Simulation summary

Zn2SSe (space group No. 115), under biaxial strain of +3% in the (001) plane by PBE (remark: without LO-TO splitting) → highest zone-center phonon frequency 256 cm-1